Relaxed structures from a DFT study of N on O's site near the interface of SiO2 on the polar faces of Al0.25Ga0.75N

They can include metastable forms and reference structures, such as a clean host or a free molecule. Learned potentials proposed many of the starting structures, and made any amorphous part.

A periodic cell (Al20Ga59H6N76O72Si33, charge +1), relaxed in r2SCAN:
266
Lattice="11.4786 0 0 -0.4415 11.4701 0 0.8757 -0.6175 24.9292" pbc="T T T"
N 2.314 8.829 0.448
N 8.504 7.168 0.505
N 4.635 11.058 0.596
N 9.416 4.151 0.69
N 3.303 5.71 0.735
N 0.17 6.444 0.715
N 5.429 7.926 0.698
N 6.249 4.888 0.75
N 10.773 9.563 0.847
N 1.9 0.414 0.859
N 10.389 1.125 0.931
N 7.238 1.9 0.867
N 1.046 3.392 0.853
N 7.801 10.319 0.853
N 4.145 2.691 0.953
Ga 10.306 7.712 1.237
Ga 4.105 9.295 1.221
Ga 6.807 0.082 1.349
Ga 3.759 0.845 1.317
Ga 11.166 4.697 1.343
Ga 8.04 5.397 1.256
Ga 1.932 7.03 1.272
Ga 7.229 8.51 1.311
Al 1.072 10.064 1.278
Ga 9.028 2.388 1.401
Ga 2.798 3.97 1.435
Al 5.029 6.168 1.384
Al 9.503 10.851 1.442
Al 0.611 1.653 1.453
Ga 5.921 3.166 1.499
N 8.049 5.456 3.247
N 10.293 7.733 3.223
N 4.121 9.235 3.231
N 1.12 9.994 3.205
N 6.789 0.098 3.304
N 3.74 0.864 3.296
N 0.646 1.653 3.322
N 8.99 2.415 3.348
N 11.187 4.701 3.292
N 5.02 6.228 3.288
N 1.989 7.027 3.266
N 7.172 8.492 3.263
N 9.464 10.802 3.318
N 5.923 3.214 3.414
N 2.824 4.01 3.371
Ga 1.964 0.336 3.881
Ga 10.341 1.137 3.92
Ga 4.137 2.666 3.945
Ga 1.046 3.447 3.945
Ga 9.408 4.221 3.921
Al 6.334 4.986 3.919
Al 3.275 5.764 3.915
Ga 0.185 6.493 3.876
Ga 8.53 7.231 3.887
Al 5.438 7.998 3.87
Al 2.398 8.773 3.888
Ga 10.804 9.512 3.867
Ga 7.676 10.283 3.908
Ga 4.59 11.029 3.918
Ga 7.226 1.884 3.961
N 1.953 0.356 5.84
N 6.34 4.994 5.819
N 3.245 5.787 5.827
N 8.542 7.263 5.844
N 5.429 8.048 5.791
N 2.422 8.765 5.83
N 10.801 9.534 5.829
N 10.336 1.139 5.859
N 7.209 1.86 5.902
N 4.13 2.675 5.89
N 1.012 3.469 5.881
N 9.463 4.238 5.874
N 0.215 6.475 5.861
N 7.637 10.328 5.869
N 4.615 11.025 5.894
Ga 8.998 2.423 6.446
Al 1.948 7.017 6.443
Ga 10.322 7.754 6.444
Ga 9.443 10.809 6.423
Al 6.783 0.11 6.473
Ga 3.721 0.865 6.468
Ga 0.63 1.651 6.46
Ga 5.917 3.208 6.48
Ga 2.796 3.987 6.454
Al 11.203 4.724 6.453
Ga 8.097 5.482 6.508
Ga 5.028 6.266 6.503
Ga 7.198 8.525 6.484
Al 4.158 9.276 6.462
Ga 1.082 10.049 6.472
N 11.207 4.713 8.344
N 6.777 0.136 8.373
N 3.695 0.922 8.428
N 0.664 1.621 8.409
N 8.995 2.418 8.372
N 5.887 3.255 8.442
N 2.827 3.962 8.396
N 1.959 7.025 8.375
N 10.295 7.781 8.393
N 4.197 9.257 8.401
N 9.444 10.811 8.362
N 8.052 5.466 8.466
N 5.08 6.272 8.507
N 7.163 8.504 8.455
N 1.094 10.119 8.492
Al 4.136 2.715 8.926
Al 1.98 0.438 9.018
Ga 10.327 1.139 8.958
Ga 7.227 1.937 9.01
Ga 1.049 3.436 9.031
Ga 9.439 4.199 9.009
Ga 3.294 5.722 9.05
Ga 0.146 6.501 8.963
Ga 2.428 8.798 8.989
Ga 10.744 9.553 9.011
Ga 7.67 10.309 8.98
Ga 4.582 11.082 9.022
Al 6.34 4.976 9.127
Ga 8.538 7.254 9.091
Al 5.463 8.027 9.146
N 4.101 2.767 10.763
N 10.319 1.16 10.867
N 9.459 4.139 10.923
N 0.194 6.545 10.89
N 7.699 10.316 10.901
N 1.999 0.463 10.986
N 7.271 1.942 10.973
N 1.011 3.364 10.981
N 3.223 5.776 11.039
N 8.576 7.248 11.036
N 10.765 9.595 11.001
N 4.557 11.064 11.004
N 6.332 4.957 11.101
N 5.412 8.089 11.134
N 2.413 8.79 11.115
Al 1.903 7.005 11.283
Ga 1.063 10.134 11.286
Ga 6.815 0.145 11.508
Ga 3.835 1.044 11.503
Al 9.034 2.41 11.541
Ga 11.215 4.719 11.526
Ga 9.422 10.88 11.504
Al 0.554 1.61 11.562
Ga 5.835 3.109 11.555
Ga 2.769 3.927 11.649
Ga 8.18 5.424 11.661
Ga 10.345 7.765 11.748
Ga 7.28 8.548 11.664
Al 4.138 9.376 11.727
Ga 5.001 6.239 11.798
O 5.055 1.949 12.996
O 11.718 1.042 13.184
O 9.273 2.148 13.238
H 2.843 3.783 13.163
O 6.887 -0.204 13.27
O 11.367 5.166 13.275
H 10.574 7.927 13.256
O 8.669 5.222 13.385
O 7.636 8.871 13.436
O 4.929 6.127 13.633
O 3.594 9.773 13.556
O 9.104 11.056 13.641
Si 10.282 1.111 13.932
Si 7.563 10.369 13.995
Si 10.057 5.22 14.203
Si 5.153 2.209 14.612
O 6.282 3.389 14.779
O 2.965 7.422 14.782
N 4.563 9.649 14.892
Si 4.077 6.208 14.988
Si 3.048 8.977 15.022
O 3.656 2.496 15.154
O 10.15 3.98 15.231
O 3.044 4.991 15.202
O 10.034 6.533 15.188
O 5.617 0.925 15.461
O 10.545 1.416 15.492
O 7.051 10.496 15.538
O 1.107 3.116 15.716
Si 2.655 3.563 15.845
Si 5.483 10.867 15.778
O 7.689 5.543 15.892
O 1.871 9.503 15.939
Si 11.009 2.897 16.032
Si 7.06 4.03 16.072
Si 8.882 6.624 16.302
O 4.956 6.51 16.352
O 8.561 8.217 16.556
O 10.859 9.585 16.64
O 8.08 2.957 16.721
O 5.872 4.213 17.163
Si 0.866 9.328 17.25
O 4.922 10.479 17.244
O 2.952 3.666 17.404
Si 9.411 9.344 17.372
O 10.552 3.001 17.592
Si 5.523 5.702 17.692
O 8.568 10.701 17.652
O 9.402 6.124 17.753
O 1.005 7.856 17.936
Si 8.992 2.913 18.081
O 1.324 10.479 18.297
O 6.851 6.237 18.502
O 4.314 5.564 18.741
Si 3.069 4.52 18.754
Si 4.87 10.939 18.823
O 8.792 1.541 18.886
O 1.756 5.449 18.948
Si 8.364 5.731 18.938
O 9.861 8.888 18.866
Si 8.405 -0.014 18.976
O 4.405 0.811 18.998
O 6.825 -0.138 19.14
O 8.494 4.115 19.062
Si 1.33 6.972 19.291
O 4.356 9.664 19.7
Si 1.619 -0.435 19.834
O 3.333 3.353 19.82
O 2.088 1.095 20.031
Si 3.575 1.772 20.047
O 2.575 7.711 20.005
Si 9.896 9.805 20.219
O 8.853 6.445 20.296
O 11.529 6.816 20.285
O 8.581 10.726 20.285
O 11.119 10.853 20.261
Si 3.229 9.022 20.694
O 2.078 10.15 20.831
Si 10.14 7.07 21.066
O 9.996 8.663 21.333
O 4.431 1.822 21.407
O 5.797 -0.312 22.088
O 3.652 8.595 22.206
Si 5.288 1.127 22.565
O 10.084 6.419 22.574
O 6.151 8.617 23.166
O 6.488 1.909 23.332
O 5.343 4.137 23.259
O 11.493 4.27 23.287
O 1.555 7.313 23.252
O 10.216 1.902 23.389
O 8.79 4.086 23.39
O 2.758 4.692 23.355
O 7.402 6.232 23.413
O 1.563 0.862 23.489
O 4.693 6.582 23.545
Si 2.723 8.363 23.54
Ga 6.038 10.353 23.539
O 8.222 -0.579 23.575
O 8.739 8.311 23.591
O 10.356 10.33 23.613
O 4.144 0.686 23.706
Ga 7.03 3.692 23.724
Ga 1.198 5.569 23.687
Si 8.956 6.723 23.698
O 2.068 9.862 23.658
Si 10.223 3.449 23.799
Si 6.157 7.219 23.85
Ga 11.299 0.576 23.876
Si 4.211 5.053 23.862
Si 2.749 -0.052 24.024
Si 8.884 9.842 24.008
H 8.076 1.254 24.77
H 1.954 2.771 24.756
H 11.591 9.035 24.755
H 5.094 2.113 24.867

A periodic cell (Al20Ga59H6N76O72Si33, charge +1), relaxed in r2SCAN:
266
Lattice="11.4786 0 0 -0.4415 11.4701 0 0.8757 -0.6175 24.9292" pbc="T T T"
N 2.301 8.828 0.441
N 8.495 7.166 0.49
N 4.626 11.054 0.588
N 9.405 4.147 0.686
N 6.242 4.885 0.745
N 3.296 5.707 0.725
N 0.161 6.438 0.706
N 5.422 7.922 0.686
N 1.036 3.386 0.849
N 10.758 9.556 0.844
N 7.788 10.315 0.843
N 1.886 0.408 0.859
N 10.377 1.122 0.929
N 7.228 1.895 0.866
N 4.134 2.686 0.946
Ga 10.294 7.705 1.23
Ga 4.095 9.289 1.214
Ga 6.797 0.075 1.349
Ga 3.747 0.839 1.31
Ga 11.156 4.692 1.339
Ga 8.034 5.397 1.253
Ga 1.921 7.025 1.266
Ga 7.221 8.506 1.305
Al 1.056 10.058 1.276
Ga 9.017 2.383 1.403
Ga 2.788 3.965 1.428
Al 5.021 6.166 1.377
Al 9.489 10.846 1.436
Al 0.597 1.647 1.453
Ga 5.912 3.161 1.495
N 8.039 5.447 3.244
N 10.279 7.72 3.214
N 4.111 9.224 3.221
N 1.107 9.982 3.199
N 6.779 0.085 3.303
N 3.731 0.852 3.285
N 0.632 1.641 3.321
N 11.175 4.689 3.287
N 5.011 6.216 3.28
N 1.977 7.012 3.257
N 7.164 8.482 3.258
N 9.449 10.792 3.312
N 8.979 2.402 3.351
N 5.914 3.203 3.41
N 2.813 3.995 3.363
Ga 1.954 0.325 3.875
Ga 10.33 1.121 3.927
Ga 4.127 2.651 3.943
Ga 1.035 3.434 3.944
Ga 9.397 4.208 3.922
Al 6.324 4.974 3.918
Al 3.266 5.749 3.907
Ga 0.17 6.482 3.871
Ga 8.52 7.221 3.89
Al 5.428 7.987 3.864
Al 2.387 8.76 3.88
Ga 10.789 9.5 3.86
Ga 7.666 10.27 3.914
Ga 4.578 11.018 3.915
Ga 7.215 1.871 3.964
N 1.944 0.343 5.826
N 6.33 4.976 5.817
N 3.237 5.762 5.814
N 8.53 7.249 5.849
N 5.42 8.031 5.782
N 2.41 8.743 5.814
N 10.782 9.517 5.815
N 10.325 1.115 5.867
N 7.197 1.841 5.905
N 4.12 2.652 5.886
N 1 3.448 5.879
N 9.448 4.218 5.874
N 0.193 6.457 5.853
N 7.63 10.312 5.877
N 4.605 11.01 5.886
Ga 2.787 3.964 6.45
Al 11.189 4.703 6.449
Al 1.933 6.99 6.423
Ga 9.437 10.784 6.445
Al 6.77 0.09 6.482
Ga 3.707 0.843 6.475
Ga 0.623 1.627 6.469
Ga 8.986 2.402 6.452
Ga 5.904 3.19 6.483
Ga 8.085 5.467 6.511
Ga 5.016 6.252 6.499
Ga 10.31 7.746 6.455
Ga 7.181 8.509 6.494
Al 4.147 9.259 6.452
Ga 1.064 10.034 6.455
N 11.191 4.678 8.339
N 1.937 6.974 8.335
N 6.768 0.111 8.384
N 3.682 0.891 8.436
N 0.658 1.586 8.416
N 8.986 2.391 8.378
N 5.874 3.233 8.443
N 2.817 3.928 8.389
N 10.285 7.778 8.41
N 4.187 9.238 8.374
N 1.076 10.1 8.43
N 9.447 10.774 8.389
N 8.043 5.451 8.47
N 5.068 6.254 8.501
N 7.142 8.486 8.467
Al 4.124 2.683 8.934
Ga 0.128 6.471 8.942
Ga 2.392 8.772 8.929
Al 1.966 0.379 9.045
Ga 10.32 1.11 8.973
Ga 7.215 1.914 9.019
Ga 1.041 3.4 9.03
Ga 9.425 4.174 9.014
Ga 3.284 5.692 9.03
Ga 7.667 10.288 9.003
Ga 4.568 11.048 9.031
Al 6.326 4.957 9.129
Ga 8.524 7.246 9.101
Ga 10.787 9.544 9.072
Al 5.43 8.014 9.155
N 4.089 2.741 10.773
N 10.31 1.13 10.88
N 9.444 4.112 10.929
N 0.161 6.503 10.873
N 2.38 8.703 10.883
N 7.701 10.298 10.925
N 1.998 0.405 10.997
N 7.261 1.923 10.976
N 0.998 3.325 10.979
N 3.212 5.732 11.02
N 8.546 7.25 11.049
N 4.54 11.033 11.03
N 6.32 4.94 11.097
N 10.834 9.588 11.08
Al 1.886 6.965 11.189
N 5.357 8.087 11.154
Ga 6.798 0.122 11.52
Ga 3.809 1.016 11.508
Ga 11.206 4.685 11.522
Ga 9.44 10.843 11.542
Al 0.56 1.558 11.561
Al 9.025 2.378 11.559
Ga 5.825 3.091 11.568
Ga 2.757 3.905 11.647
Ga 1.179 10.073 11.572
Ga 8.159 5.416 11.658
Ga 10.338 7.749 11.739
Ga 7.226 8.547 11.692
Al 3.971 9.349 11.692
Ga 4.979 6.226 11.803
O 5.063 1.969 13.015
O 2.639 9.78 13.123
O 11.735 0.991 13.185
H 2.794 3.789 13.168
O 6.976 -0.049 13.298
O 9.316 2.145 13.25
O 11.375 5.142 13.266
H 10.527 7.864 13.261
O 8.684 5.225 13.374
O 7.567 8.922 13.457
O 4.973 6.058 13.632
O 9.119 11.049 13.708
Si 10.314 1.101 13.956
Si 7.548 10.415 14.036
Si 10.073 5.227 14.198
Si 5.18 2.267 14.624
O 3.196 7.659 14.642
Si 2.96 9.252 14.684
O 6.363 3.393 14.77
N 4.514 9.921 14.752
Si 4.117 6.34 14.968
O 3.706 2.691 15.13
O 10.146 4.003 15.24
O 2.985 5.2 15.228
O 10.064 6.556 15.162
O 5.57 0.978 15.516
O 10.613 1.454 15.501
O 7.001 10.518 15.57
O 1.136 3.224 15.695
Si 2.671 3.725 15.823
O 1.861 9.544 15.828
Si 5.425 10.896 15.823
O 7.731 5.577 15.876
Si 11.051 2.945 16.031
Si 7.101 4.064 16.067
O 5.013 6.585 16.334
Si 8.919 6.662 16.288
O 8.606 8.257 16.527
O 10.894 9.636 16.646
O 8.112 2.997 16.741
O 5.896 4.269 17.134
Si 0.938 9.374 17.173
O 4.913 10.53 17.306
O 2.978 3.766 17.385
Si 9.45 9.379 17.361
O 10.598 3.049 17.592
O 8.602 10.737 17.644
Si 5.562 5.764 17.665
O 9.444 6.162 17.737
O 1.05 7.909 17.902
Si 9.039 2.956 18.087
O 1.411 10.513 18.245
O 6.897 6.28 18.478
Si 3.113 4.593 18.746
O 4.363 5.632 18.728
O 8.847 1.58 18.888
Si 8.405 5.774 18.924
O 9.859 8.896 18.857
Si 4.911 10.985 18.873
Si 8.452 0.026 18.972
O 1.801 5.515 18.96
O 4.456 0.861 19.054
O 8.543 4.16 19.067
O 6.873 -0.089 19.157
Si 1.358 7.041 19.268
Si 1.664 -0.39 19.769
O 3.384 3.411 19.801
O 4.422 9.707 19.758
O 2.088 1.159 19.96
Si 3.575 1.828 20.044
O 2.583 7.79 20.007
Si 9.934 9.828 20.196
O 11.168 10.862 20.19
O 8.88 6.492 20.285
O 11.553 6.866 20.261
O 8.632 10.767 20.281
Si 3.25 9.084 20.705
O 2.131 10.247 20.814
Si 10.17 7.11 21.054
O 10.034 8.703 21.33
O 4.36 1.852 21.453
O 5.817 -0.274 22.075
O 3.644 8.645 22.226
Si 5.255 1.143 22.568
O 10.097 6.441 22.561
O 5.346 4.152 23.242
O 1.557 7.302 23.237
O 6.143 8.623 23.157
O 6.451 1.929 23.34
O 11.487 4.264 23.283
O 2.754 4.685 23.347
O 10.2 1.901 23.386
O 8.788 4.093 23.379
O 7.399 6.236 23.399
O 1.555 0.872 23.493
O 4.689 6.583 23.532
Si 2.702 8.37 23.541
Ga 6.025 10.358 23.534
O 8.209 -0.573 23.567
O 8.73 8.316 23.573
O 10.346 10.335 23.614
O 4.14 0.638 23.709
Ga 7.029 3.718 23.723
Ga 1.192 5.563 23.677
Si 8.957 6.729 23.678
O 2.012 9.854 23.666
Si 10.216 3.448 23.795
Si 6.152 7.222 23.837
Ga 11.289 0.58 23.874
Si 4.204 5.057 23.853
Si 2.725 -0.064 24.026
Si 8.872 9.845 23.998
H 8.074 1.247 24.769
H 1.941 2.761 24.753
H 11.577 9.032 24.752
H 5.093 2.112 24.861

A periodic cell (Al20Ga59H6N76O72Si33, charge +2, net moment 1 μB), relaxed in r2SCAN:
266
Lattice="11.4786 0 0 -0.4415 11.4701 0 0.8757 -0.6175 24.9292" pbc="T T T"
N 2.328 8.829 0.422
N 8.537 7.193 0.52
N 4.645 11.069 0.587
N 9.444 4.17 0.695
N 3.343 5.708 0.743
N 0.204 6.437 0.707
N 5.441 7.945 0.692
N 7.25 1.93 0.839
N 6.305 4.972 0.798
N 7.806 10.338 0.85
N 1.896 0.402 0.854
N 10.392 1.127 0.927
N 4.166 2.696 0.894
N 1.068 3.387 0.856
N 10.778 9.565 0.855
Ga 4.109 9.312 1.232
Ga 3.76 0.855 1.307
Ga 8.111 5.431 1.325
Ga 1.955 7.032 1.277
Ga 10.347 7.715 1.254
Ga 7.248 8.534 1.332
Al 1.079 10.056 1.291
Ga 6.817 0.11 1.352
Ga 9.044 2.401 1.41
Ga 2.818 3.962 1.444
Ga 11.2 4.698 1.363
Al 5.042 6.211 1.435
Al 0.614 1.651 1.461
Ga 5.937 3.199 1.458
Al 9.51 10.856 1.455
N 10.316 7.736 3.227
N 4.135 9.246 3.226
N 1.136 9.996 3.206
N 6.8 0.115 3.296
N 3.751 0.877 3.276
N 0.658 1.657 3.322
N 9.005 2.427 3.348
N 11.209 4.707 3.3
N 8.078 5.47 3.276
N 5.035 6.246 3.311
N 2.01 7.032 3.261
N 7.187 8.502 3.27
N 9.476 10.808 3.323
N 5.937 3.234 3.376
N 2.844 4.014 3.367
Ga 1.978 0.342 3.888
Ga 10.353 1.143 3.933
Ga 4.16 2.675 3.947
Ga 9.435 4.224 3.946
Al 6.351 4.995 3.933
Al 3.289 5.768 3.932
Ga 0.205 6.498 3.895
Ga 8.553 7.25 3.912
Al 5.453 8.016 3.894
Al 2.413 8.779 3.899
Ga 10.819 9.52 3.881
Ga 7.687 10.3 3.921
Ga 4.6 11.045 3.921
Ga 7.236 1.904 3.96
Ga 1.066 3.447 3.957
N 1.967 0.362 5.838
N 6.354 4.999 5.823
N 3.257 5.791 5.833
N 5.442 8.058 5.801
N 2.436 8.769 5.832
N 10.814 9.54 5.833
N 10.348 1.145 5.863
N 7.219 1.87 5.895
N 4.147 2.681 5.884
N 1.028 3.473 5.885
N 9.479 4.243 5.886
N 0.231 6.48 5.868
N 8.556 7.273 5.856
N 7.648 10.338 5.872
N 4.625 11.033 5.888
Ga 9.456 10.816 6.436
Al 6.793 0.12 6.479
Ga 3.732 0.873 6.476
Ga 0.643 1.655 6.472
Ga 9.008 2.427 6.46
Ga 5.929 3.214 6.494
Ga 2.812 3.99 6.466
Al 11.22 4.729 6.469
Ga 8.111 5.489 6.522
Ga 5.041 6.272 6.516
Al 1.963 7.023 6.459
Ga 10.338 7.761 6.461
Ga 7.211 8.535 6.501
Al 4.169 9.284 6.474
Ga 1.096 10.056 6.484
N 6.786 0.143 8.375
N 3.705 0.928 8.43
N 0.675 1.625 8.415
N 9.004 2.421 8.379
N 5.897 3.259 8.447
N 2.839 3.965 8.402
N 11.22 4.716 8.353
N 1.97 7.029 8.382
N 10.309 7.785 8.402
N 4.207 9.263 8.405
N 9.455 10.814 8.368
N 8.063 5.47 8.472
N 5.09 6.276 8.51
N 7.175 8.509 8.462
N 1.105 10.124 8.494
Al 4.147 2.719 8.938
Al 1.991 0.442 9.031
Ga 10.337 1.143 8.97
Ga 7.237 1.94 9.023
Ga 1.06 3.438 9.046
Ga 9.45 4.202 9.022
Ga 0.159 6.504 8.979
Ga 2.438 8.803 9.003
Ga 10.756 9.558 9.025
Ga 7.679 10.316 8.99
Ga 4.591 11.088 9.031
Al 6.35 4.98 9.137
Ga 3.304 5.726 9.062
Ga 8.551 7.258 9.101
Al 5.473 8.032 9.152
N 4.11 2.768 10.772
N 10.327 1.162 10.875
N 9.467 4.141 10.932
N 0.203 6.546 10.903
N 7.708 10.319 10.906
N 2.008 0.466 10.995
N 7.278 1.944 10.983
N 1.018 3.365 10.992
N 3.231 5.777 11.046
N 8.587 7.249 11.041
N 10.775 9.597 11.011
N 4.563 11.067 11.006
N 6.34 4.958 11.105
N 5.42 8.089 11.133
N 2.42 8.792 11.114
Al 1.912 7.007 11.296
Ga 1.071 10.137 11.303
Ga 6.821 0.145 11.515
Ga 3.844 1.046 11.52
Ga 11.222 4.72 11.542
Ga 9.43 10.882 11.516
Al 0.561 1.61 11.575
Al 9.042 2.411 11.551
Ga 5.841 3.111 11.566
Ga 2.778 3.928 11.658
Ga 8.186 5.426 11.67
Ga 7.287 8.547 11.664
Al 4.146 9.376 11.725
Ga 5.011 6.241 11.804
Ga 10.353 7.767 11.762
O 5.05 1.938 13.004
O 11.719 1.03 13.192
O 9.275 2.143 13.246
H 2.852 3.777 13.17
O 6.878 -0.221 13.273
O 11.36 5.168 13.29
H 10.582 7.929 13.269
O 8.66 5.22 13.394
O 7.642 8.86 13.435
O 3.581 9.757 13.543
O 4.944 6.128 13.636
O 9.1 11.051 13.643
Si 10.282 1.103 13.94
Si 7.562 10.357 13.992
Si 10.046 5.217 14.214
Si 5.143 2.194 14.622
O 6.267 3.377 14.793
O 2.964 7.403 14.78
N 4.52 9.655 14.891
Si 4.086 6.198 14.987
Si 3.017 8.96 15.004
O 3.646 2.474 15.167
O 10.135 3.972 15.238
O 3.057 4.975 15.192
O 10.017 6.526 15.205
O 5.616 0.914 15.471
O 10.542 1.407 15.5
O 7.04 10.472 15.531
O 1.098 3.115 15.705
Si 2.646 3.557 15.835
Si 5.473 10.849 15.76
O 7.675 5.515 15.911
O 1.806 9.469 15.889
Si 11.003 2.892 16.033
Si 7.046 4.004 16.089
Si 8.858 6.605 16.312
O 4.957 6.495 16.359
O 8.495 8.19 16.556
O 10.79 9.547 16.623
O 8.069 2.93 16.734
O 5.862 4.193 17.186
Si 0.806 9.279 17.198
O 4.915 10.443 17.227
O 2.924 3.677 17.4
Si 9.345 9.319 17.362
O 10.551 2.998 17.595
Si 5.519 5.689 17.699
O 8.511 10.682 17.652
O 9.387 6.124 17.77
O 0.963 7.813 17.892
Si 8.993 2.899 18.085
O 1.269 10.413 18.26
O 6.84 6.218 18.527
Si 3.052 4.532 18.744
O 4.304 5.565 18.747
Si 4.832 10.958 18.777
O 4.328 0.813 18.906
O 8.809 1.526 18.895
Si 8.355 5.71 18.95
O 9.79 8.856 18.858
Si 8.359 -0.011 18.966
O 1.748 5.46 18.973
O 6.769 -0.063 19.117
O 8.49 4.096 19.069
Si 1.304 6.984 19.271
O 4.334 9.714 19.712
Si 1.535 -0.448 19.762
O 1.939 1.112 19.833
O 3.309 3.349 19.805
Si 3.431 1.747 19.911
O 2.524 7.772 19.987
Si 9.819 9.784 20.2
O 11.054 10.819 20.23
O 8.844 6.398 20.331
O 11.511 6.841 20.277
O 8.502 10.701 20.279
Si 3.181 9.077 20.675
O 2.052 10.235 20.803
Si 10.127 7.072 21.06
O 9.926 8.657 21.332
O 4.141 1.636 21.355
O 5.891 -0.309 22.048
O 3.614 8.662 22.202
Si 5.09 1.01 22.438
O 10.131 6.456 22.594
O 6.304 1.921 23.078
O 6.109 8.609 23.144
O 1.606 7.243 23.215
O 8.897 4.152 23.346
O 11.568 4.225 23.278
O 10.196 1.906 23.415
O 5.433 3.991 23.359
O 2.828 4.602 23.366
O 7.437 6.207 23.439
O 1.546 0.861 23.488
O 4.795 6.463 23.478
Si 2.688 8.366 23.527
O 8.205 -0.571 23.573
O 8.674 8.313 23.601
Ga 6.029 10.344 23.564
O 10.341 10.324 23.596
O 4.119 0.52 23.668
Ga 1.268 5.517 23.688
Si 9.026 6.755 23.725
O 1.942 9.817 23.668
Si 10.283 3.452 23.813
Ga 7.173 4.209 23.794
Ga 11.282 0.57 23.876
Si 4.263 4.979 23.891
Si 6.166 7.233 23.861
Si 2.68 -0.107 24.03
Si 8.873 9.852 24.009
H 8.142 1.281 24.744
H 5.097 2.132 24.808
H 1.97 2.767 24.759
H 11.597 9.042 24.763
